First-principles data

ZnBe4Se5 (C2), (10-3) surface
functional: r²SCAN+rVV10
E_vac − E_VBM: 6.19 eV

Pa2GeO6 (P-1), (001) surface
functional: r²SCAN
E_vac − E_VBM: 6.19 eV

PdIn2I8 (palladium indium iodide) (C2/m), (110) surface
functional: r²SCAN+rVV10
E_vac − E_VBM: 6.43 eV

Ca2CuCl5 (calcium copper chloride) (P-1), (001) surface
functional: r²SCAN+rVV10
E_vac − E_VBM: 5.99 eV

CoAlO3 (Pna21), (100) surface, no spin
functional: r²SCAN
E_vac − E_VBM: 6.98 eV

BaSrGeSi3 (Pnma), (001) surface
functional: r²SCAN
E_vac − E_VBM: 3.33 eV

Bi2ZnO4 (P4/ncc), (001) surface
functional: r²SCAN
E_vac − E_VBM: 5.02 eV

Cu2CdGe3S8(100) surface (C2)
functional: r²SCAN
E_vac − E_VBM: 5.93 eV